Na2Li3SbO5 [Cm, No. 8] by r²SCAN50 (remark: doubtful: it includes the strain energy of another functional's geometry) -> energy of mixing from Li5SbO5 and Na5SbO5 in the C2/m structure 64.79 meV/atom
Na4LiSbO5 [Cm, No. 8] by r²SCAN50 (remark: doubtful: it includes the strain energy of another functional's geometry) -> energy of mixing from Li5SbO5 and Na5SbO5 in the C2/m structure 38.31 meV/atom